Task: estimate the r2SCAN+U result for SrMnCr2O8 (#164).
Answer: shear modulus of elasticity 22.0 GPa, Young's modulus 59.4 GPa, Poisson's ratio (μ) 0.35, density ρ 3.48 g/cc, bulk modulus of elasticity 65.5 GPa and AU 1.9

Task: estimate the r2SCAN meta-GGA result for CaAg2Ge2 (I4/mmm).
Answer: shear modulus of elasticity 32.7 GPa, Young's modulus 85.4 GPa, Poisson's ratio (μ) 0.31, density ρ 6.54 g/cc, bulk modulus of elasticity 73.6 GPa and AU 0.22

Q: What does r2SCAN meta-GGA give for YPtZn (#63)?
A: The shear modulus of elasticity is 45.8 GPa, the Young's modulus is 121 GPa, the Poisson's ratio (μ) is 0.32, the density ρ is 9.98 g/cc, the bulk modulus of elasticity is 114 GPa and the AU is 0.16.

Task: estimate the r2SCAN meta-GGA result for Y2MgGa9 (#123).
Answer: shear modulus of elasticity 30.1 GPa, Young's modulus 78.7 GPa, Poisson's ratio (μ) 0.31, density ρ 6.14 g/cc, bulk modulus of elasticity 67.8 GPa and AU 0.03

Task: estimate the r2SCAN meta-GGA result for Hf2TaGa2 (P4/mbm).
Answer: shear modulus of elasticity 97.1 GPa, Young's modulus 239 GPa, Poisson's ratio (μ) 0.23, density ρ 12.4 g/cc, bulk modulus of elasticity 147 GPa and AU 0.38

Task: estimate the r2SCAN meta-GGA result for Tb2Cu(SO4)2(TeO3)2 (#2).
Answer: shear modulus of elasticity 35.9 GPa, Young's modulus 89.6 GPa, Poisson's ratio (μ) 0.25, density ρ 5.45 g/cc, bulk modulus of elasticity 57.7 GPa and AU 0.71

Task: estimate the r2SCAN meta-GGA result for Pd8ZnSb2 (Immm).
Answer: shear modulus of elasticity 45.4 GPa, Young's modulus 124 GPa, Poisson's ratio (μ) 0.36, density ρ 10.8 g/cc, bulk modulus of elasticity 151 GPa and AU 0.69

Q: What does r2SCAN meta-GGA give for half-Heusler TiPdSn (#216)?
A: The shear modulus of elasticity is 53.2 GPa, the Young's modulus is 141 GPa, the Poisson's ratio (μ) is 0.32, the density ρ is 7.72 g/cc, the bulk modulus of elasticity is 132 GPa and the AU is 0.22.

Q: What does r2SCAN meta-GGA give for U2Co3Si (#194)?
A: The shear modulus of elasticity is 84.6 GPa, the Young's modulus is 220 GPa, the Poisson's ratio (μ) is 0.30, the density ρ is 13.4 g/cc, the bulk modulus of elasticity is 183 GPa and the AU is 0.40.

Q: What does r2SCAN meta-GGA give for Ta4ZnGeC2 (#187)?
A: The shear modulus of elasticity is 96.5 GPa, the Young's modulus is 250 GPa, the Poisson's ratio (μ) is 0.29, the density ρ is 13 g/cc, the bulk modulus of elasticity is 201 GPa and the AU is 0.82.

Q: What does r2SCAN+rVV10 give for RbMgScTe3 (#11)?
A: The shear modulus of elasticity is 14.7 GPa, the Young's modulus is 35.9 GPa, the Poisson's ratio (μ) is 0.22, the density ρ is 4.32 g/cc, the bulk modulus of elasticity is 19.9 GPa and the AU is 0.94.

Q: What does r2SCAN meta-GGA give for ZnScInO4 (#74)?
A: The shear modulus of elasticity is 69.1 GPa, the Young's modulus is 181 GPa, the Poisson's ratio (μ) is 0.31, the density ρ is 5.58 g/cc, the bulk modulus of elasticity is 160 GPa and the AU is 0.22.

Q: What does r2SCAN meta-GGA give for GaAl7N8 (Cm)?
A: The shear modulus of elasticity is 130 GPa, the Young's modulus is 323 GPa, the Poisson's ratio (μ) is 0.24, the density ρ is 3.65 g/cc, the bulk modulus of elasticity is 209 GPa and the AU is 0.04.

Q: What does r2SCAN meta-GGA give for LaPt2Zn (#166)?
A: The shear modulus of elasticity is 37.9 GPa, the Young's modulus is 102 GPa, the Poisson's ratio (μ) is 0.34, the density ρ is 11.9 g/cc, the bulk modulus of elasticity is 107 GPa and the AU is 0.16.

Q: What does r2SCAN meta-GGA give for CsNaC2 (Pbcm)?
A: The shear modulus of elasticity is 8.9 GPa, the Young's modulus is 23.7 GPa, the Poisson's ratio (μ) is 0.33, the density ρ is 3.19 g/cc, the bulk modulus of elasticity is 22.9 GPa and the AU is 0.78.

Task: estimate the r2SCAN+rVV10 result for Sr2OTe (#129).
Answer: shear modulus of elasticity 21.2 GPa, Young's modulus 55.7 GPa, Poisson's ratio (μ) 0.31, density ρ 4.94 g/cc, bulk modulus of elasticity 49.1 GPa and AU 4.2